Calculated properties

Q: What does r2SCAN give for antipolar Pbca-Hf0.5Zr0.5O2 with 6.25% of the host cations replaced by lanthanum and 1.56% of the oxygen sites left vacant to compensate (epitaxially strained to the (111) plane of the polar phase at +3% biaxial strain, in its own lowest-energy orientation, single Hf15Zr15La2O63 SQS) (remark: not checked against measurements)?
A: The smallest pseudocubic lattice constant is 5.151 Å, the median of the three pseudocubic lattice parameters is 5.162 Å and the longest pseudocubic lattice constant is 5.335 Å.

Task: estimate the r2SCAN result for barium-doped Hf0.75Zr0.25O2, monoclinic P21/c polymorph, 3.12% cation-site substitution, 1.56% of O sites vacant as compensation (fully relaxed, single Hf23Zr8BaO63 SQS) (remark: not checked against measurements).
Answer: smallest pseudocubic lattice constant 5.125 Å, median of the three pseudocubic lattice parameters 5.222 Å and longest pseudocubic lattice constant 5.308 Å

Task: estimate the r2SCAN result for polar orthorhombic (Pca21) Hf0.5Zr0.5O2 with Sc on 6.25% of the cation sites and compensating vacancies on 1.56% of the O sites (clamped to the polar phase's (111) plane at -3% biaxial strain, in its own lowest orientation, one quasi-random Hf15Zr15Sc2O63 cell) (remark: not checked against measurements).
Answer: smallest pseudocubic lattice constant 5.009 Å, median of the three pseudocubic lattice parameters 5.044 Å and longest pseudocubic lattice constant 5.184 Å

Task: estimate the HSE06 result for tetragonal (P42/nmc) HfO2 with La on 12.5% of the cation sites and compensating vacancies on 3.12% of the O sites, with the dopants clustered on neighbouring sites (Hf28La4O62 supercell, zero stress) (remark: not checked against measurements; the tetragonal cell is distorted, and is tetragonal only on average).
Answer: smallest pseudocubic lattice constant 5.144 Å, median of the three pseudocubic lattice parameters 5.166 Å and longest pseudocubic lattice constant 5.227 Å